Simulation summary

strained Si(001)-2x1:H (−1.5% in-plane, negative for compression), reaction Si3H8(g) + H* → SiH3* + Si2H6(g) (exchange with a surface group; the molecule's Si atom gives one of its own H atoms to the leaving group, and takes the surface's) at a surface Si atom, cell cross-section 2.29 nm² parallel to the surface; transition-state theory on ωB97M-V//r2SCAN+rVV10 with a CCSD(T) cluster correction (remark: not checked against measurements; a higher saddle may lie on the way); common logarithm of the barrier-crossing frequency per free site, in s⁻¹, from the gas at 1 Torr and 400 °C: -10.7; common logarithm of the barrier-crossing frequency per free site, in s⁻¹, from the gas at 1 Torr and 600 °C: -7.9; common logarithm of the barrier-crossing frequency per free site, in s⁻¹, from the gas at 1 Torr and 800 °C: -6.0; common logarithm of the barrier-crossing frequency per free site, in s⁻¹, from the gas at 1 Torr and 1000 °C: -4.8; log10(k/s⁻¹) from the adsorbed state at 400 °C: -2.7; log10(k/s⁻¹) from the adsorbed state at 600 °C: 0.9
protolytic elimination of HI from SiH$_{2}$I$_{2}$ + HCl to form SiH$_{2}$ClI in the gas phase; PW6B95-D3(BJ)//ωB97X-D3(BJ); molar reaction enthalpy Δ$_{r}$H at T = 298 K: -12.0 kJ/mol
hydrogen transfer from adsorbed Si$_{2}$H$_{6}$ to the Si-terminated (10-11) surface of hexagonal MoSi$_{2}$ to form adsorbed SiH$_{3}$SiH$_{2}$; harmonic transition-state theory on rev-vdW-DF2 (remark: this method missed its lab check on barriers; the saddle is mainly another motion than the bond's breaking); log10 k$_{f}$(200 °C) in s⁻¹: 9.5; log10 k$_{f}$(300 °C) in s⁻¹: 10.0; log10 k$_{f}$(400 °C) in s⁻¹: 10.2; log10 γ at 300 °C, γ = reaction probability per gas-surface collision: -1.8
hexagonal lanthanum sesquioxide, O-site vacancy, charge -1, spin 1/2, on the O site with 6 La at a mean 2.73 Å, about C3v symmetry, nucleus: La with 6 O at 2.37 to 2.85 Å, 3.72 Å from the atom with the most spin, mean of 3 alike; DD-PBE0 on HSE06 geometries (remark: hardly checked against measurements for such a metal; this charge is never the stable one; the defect's images may have set the spin's place; the orbital term is left out, and may be large; the isotropic part lacks core polarization); isotropic HFCC for lanthanum-139: 12.2 MHz; anisotropic ¹³⁹La hyperfine coupling constant b (A∥ = a + 2b): 6.14 MHz
amorphous InGaZnO4 with 6.9 OH per nm², surface O atom (bonded to H and In, and to Al of the adsorbate; 0.4 Å above the adsorbate-free surface's top heavy atom) beside the adsorbed product of the step O-H* + AlMe3 → O-AlMe2* + CH4, coverage 0.86 per nm²; r2SCAN+rVV10 (remark: one small patch, and a learned potential made the glass; the surface is metastable, as it has a lower form; the product may have lower forms); O–H bond length: 0.96 Å; O–In bond length: 2.18 Å; O–Al bond length to the adsorbate: 1.86 Å
In-Ga-Zn oxide (amorphous, 1:1:2 metal atomic ratio), Zn atom (bonded to 4 O; 3.56 Å from the defect) at an O vacancy holding one H (charge -1; as H on metal; the missing O was bonded to 2 Ga and 1 Zn; nearest metals Ga at 1.6 Å, Zn at 2.0 Å, In at 3.0 Å, Zn at 3.2 Å and Zn at 3.4 Å); LAK on r2SCAN geometries (remark: such values missed their lab check; a learned potential made the glass; it may ionize in a larger cell; metals trap two of the electrons, and in HSE06 such forms are almost never as stable as charge +1; includes a lasting rearrangement of the glass); ⁶⁷Zn quadrupolar coupling constant C_Q: -12.9 MHz
amorphous In-Ga-O with In:Ga = 3:1, Ga atom (bonded to 4 O; 3.02 Å from the defect) at interstitial H (charge -1; as H on metal; nearest metals In at 1.9 Å, In at 2.0 Å, Ga at 3.0 Å, In at 3.1 Å and In at 3.4 Å); r²SCAN (remark: such values missed their lab check; a learned potential made the glass; usually not the lowest form at this charge; includes a lasting rearrangement of the glass); C_Q(⁷¹Ga): -14.6 MHz; asymmetry parameter η of the electric field gradient tensor: 0.88
a single Mo adatom at a close-packed step, with Ag in every second site of its edge, of Mo(110); GGA-PBEsol (remark: the same calculation in r2SCAN+rVV10 missed its lab check on metal adatoms; the adatom is metastable, as it's lower once it enters or rearranges the surface; the added element's arrangement is assumed); atomic adsorption energy at the ascending step edge, relative to the free atom (negative if bound): -6.608 eV
oxidative attack of HO$_{2}$⁻ on the Si–Si bond of the SiH$_{2}$(OH)–Si(SiH$_{3}$)$_{3}$ cluster model of Si in water, stepwise oxidative pathway, 1 M etchant, 3 added explicit waters; r2SCAN-D4/SMD//B3LYP-D4 (remark: this method missed its lab check); relative Gibbs energy of the pre-reactive complex (25 °C, separated reactants as zero): -22.1 kJ/mol; ΔG‡(TS1) vs. separated reactants (Si–O formation, 25 °C): 17.0 kJ/mol; free energy ΔG of the reaction intermediate referenced to infinitely separated reactants (adduct, 25 °C): -5.1 kJ/mol; Gibbs free energy of TS2 (Si–O bond formation, Si–Si and O–O bond cleavage) relative to the separated reactants at 25 °C: -17.7 kJ/mol; ΔG(separated reactants → product complex) at 25 °C: -504.0 kJ/mol
B4 zinc monoxide, Co incorporated on the Zn sublattice, charge +1, spin 2, about Cs symmetry, nucleus: O with 4 Zn at 1.95 to 1.98 Å, 4.96 Å from the atom with the most spin, mean of 3 alike; HSE; isotropic ¹⁷O hyperfine constant A$_{iso}$: -0.36 MHz; uniaxial hyperfine constant b of the oxygen-17 nucleus (A∥ = a + 2b): -0.25 MHz; e²qQ/h for ¹⁷O: -0.38 MHz; η$_{Q}$: 0.33; atomic spin population (Voronoi partitioning): 0.004 electrons; PAW-sphere p spin population of the atom: 0.004 electrons
single Ga atom on freestanding GaS monolayer with one S vacancy in the top S layer, relaxed adsorption configuration, approached from below; r2SCAN+rVV10; Bader charge on the Ga atom: 0.68 e; local magnetic moment on the Ga atom from Hirshfeld partitioning: 0.00 Bohr magnetons; N↑ − N↓: 1 Bohr magnetons; closest Ga–S distance: 2.72 Å
gas-phase DI process e⁻ + Mg(SH)$_{2}$ → 2e⁻ + Mg(SH)⁺ + SH; B2GP-PLYP-D3(BJ)//ωB97X-D3(BJ) (remark: not checked against measurements); thermochemical threshold E$_{th}$(0 K): 10.77 eV